Ti2Si (#140), C substituting for Si, 1 in 8 / PBEsol / N(E) within ~0.4 eV of EF: 0.673 states/eV per atom
CrTiHfN3 (P3m1) / MACE-MPA-0 (machine-learned potential) (remark: not the ground state; without LO-TO splitting) / top zone-centre optical mode: 481 cm^-1
Ti5NaSe8 (#12), neutral interstitial Na, 28-atom cell, from the pure elements / MS0 (remark: doubtful: it includes the strain energy of another functional's geometry) / E_f: -0.43 eV
quadruple perovskite CaCu3Mn4O12 (Im-3), Bi substituting for Mn, 1 in 8 / r2SCAN / unit-cell parameter a: 7.326 Å / ⟨dNN⟩ (dopant site, 6-fold coordination): 2.075 Å / ΔV/V (per-atom volumes): 4.679 %
Mo3Ni2O8 (#186), In substituting for Ni (6-fold site), 1 in 4 / r2SCAN / M_tot per cell: 5 μ_B / largest atomic spin magnetic moment: 1.657 μ_B
Ni2PdCo(100) surface (#119), 8.9 Å film / rMS-RPBEl / calculated band gap: 0.00 eV
Fe5V2 (#139) / PBEsol / magnetic moment per atom: 1.31 μB per atom
Au2MgCa (#166) / PET-OMAD-S (machine-learned potential) / compression modulus: 45 GPa